r2SCAN with hybrid band edges gives the Zr₀.₇Nb₀.₃O₂.₁₅/4H-SiC heterojunction (remark: a learned potential made the glass; this method failed a lab check: barrier for electrons) an electron barrier of -0.079 eV.

r2SCAN+rVV10 with HSE06 band edges predicts that the Nb₂Se₃ (101̄)/MgTi₂O₅ (110) interface (remark: this method failed a lab check: a barrier's change between two metals on one substrate) has an electron barrier of 1.51 eV and a hole barrier of 2.94 eV.

r2SCAN with HSE06 band edges predicts that the Ca₅Si₃/c-BN (001) interface (remark: this method failed its lab check) has an electron barrier of 3.15 eV and a hole barrier of 2.63 eV.

r2SCAN+rVV10 with HSE06 band edges predicts that the CoGa (110)/GaP (110) interface (remark: this method failed a lab check: a barrier's change between two metals on one substrate) has an electron barrier of 1.01 eV and a hole barrier of 1.20 eV.

r2SCAN+rVV10 with HSE06 band edges predicts that a film of Al (111) on LaAlO₃ (112̄0) (rhombohedral perovskite structure) has an electron barrier of 1.07 eV.

r2SCAN+rVV10 with HSE06 band edges gives the MoSi₂ (101)/AgCd₂GaS₄ (010) interface (remark: this method failed a lab check: a barrier's change between two metals on one substrate) an electron barrier of 0.61 eV and a hole barrier of 1.61 eV.

r2SCAN with HSE06 band edges predicts that the TiIr₃/AlN (101̄0) interface (remark: this method failed its lab check) has an electron barrier of 2.93 eV and a hole barrier of 2.68 eV.

r2SCAN+rVV10 with HSE06 band edges gives Sn (101)/ML MoSSe (S side down) (remark: this method failed a lab check: a barrier's change between two contacts, against spectra) an electron barrier of 0.395 eV and a hole barrier of 1.552 eV.